With SOGGA, we obtain for La3Pt7Ag2 in C2/m a density of states within about 0.4 eV of the Fermi level of 0.574 states/eV per atom.
With AM05, we obtain for a neutral Al-on-Ti antisite defect in TiAl$_{3}$ in R$\bar{3}$m, no. 166 (periodic cell with 36 atoms) a density of states within about 0.4 eV of the Fermi level of 0.519 states/eV per atom.
Calculations on a neutral Ti vacancy (site 2 of 3) in NbTi$_{3}$O$_{8}$ in Pmm2, no. 25 (periodic cell with 24 atoms) with DFT-r2SCAN (remark: doubtful: a missing or small moment may come from starting with too little spin, or none) yield a density of states within about 0.4 eV of the Fermi level of 0.657 states/eV per atom.
With DFT-r2SCAN, we obtain for substitutional Cu on the Ta site in cubic Laves phase TaCr$_{2}$ (1/8 substitution) a density of states within about 0.4 eV of the Fermi level of 0.755 states/eV per atom.
With r²SCAN+SOC, we obtain for Hf substituting for Ta (site 1 of 2) in Ta3Nb8 in C2/m (16.7% Hf) a density of states within about 0.4 eV of the Fermi level of 1.360 states/eV per atom.
With DFT-PBEsol, we obtain for a neutral Cu vacancy (next to 8 Al and 3 Pt) in PtNiCu2Al6 in P3m1 (30-atom cell) a density of states within about 0.4 eV of the Fermi level of 0.216 states/eV per atom.
Calculations on Cr$_{3}$Rh$_{4}$ in C2/m, no. 12 with DFT-HSE06 yield a density of states within about 0.4 eV of the Fermi level of 0.738 states/eV per atom.
Calculations on Mo$_{3}$VSe$_{7}$Te in P3m1, no. 156 with r²SCAN+D3(BJ) yield a density of states within about 0.4 eV of the Fermi level of 0.165 states/eV per atom, a spin polarisation near the Fermi level of -13.71 % and a largest spin moment on one atom of 1.104 μB.
With DFT (LDA), we obtain for a neutral Ge-on-Ag antisite defect (site 1 of 2) in Ag$_{2}$GaGeTe$_{4}$ in I$\bar{4}$, no. 82 (periodic cell with 32 atoms) a density of states within about 0.4 eV of the Fermi level of 0.333 states/eV per atom.
With SOGGA11, we obtain for substitutional Y on the Ta site in TaCo$_{2}$Al in Fm$\bar{3}$m, no. 225 (1/8 substitution) a density of states within about 0.4 eV of the Fermi level of 0.680 states/eV per atom, a spin polarisation near the Fermi level of 3.26 %, a net spin moment of the cell of 11.78 μB and a largest spin moment on one atom of 0.813 μB.
With DFT-r2SCAN, we obtain for a neutral Ni vacancy in SrNi$_{2}$Si$_{2}$N in I4/mmm, no. 139 (periodic cell with 30 atoms) a density of states within about 0.4 eV of the Fermi level of 0.321 states/eV per atom.
Calculations on substitutional Sb on the Sn site (site 2 of 3) in Sn$_{3}$Ge$_{2}$ in F222, no. 22 (1/18 substitution) with DFT (LDA) yield a density of states within about 0.4 eV of the Fermi level of 0.183 states/eV per atom.